First-principles data

4H-silicon carbide, Va_Si-mediated P_Si diffusion, path: the lowest for long-range travel within one plane, charge -2 by DFT (r2SCAN) (remark: a rival form or path lies close; the supercell may bias an open shell's anisotropy; not checked against measurements) → slope of the migration barrier with tensile biaxial strain in the (001) plane 40 meV/%, slope of the migration barrier with tensile strain under uniaxial stress along [100] (minimum over orientations) -52 meV/%, slope of the migration barrier with tensile strain under uniaxial stress along [100] (maximum over orientations) 143 meV/%
polar orthorhombic hafnia [No. 29], migration of the Ru interstitial, path: the lowest for long-range travel along one line, charge +1 by DFT (PBEsol) (remark: a rival form or path lies close; the supercell may bias an open shell's anisotropy; not checked against measurements) → slope of the migration barrier with tensile biaxial strain in the (001) plane -56 meV/%, slope of the migration barrier with tensile strain under uniaxial stress along [100] -26 meV/%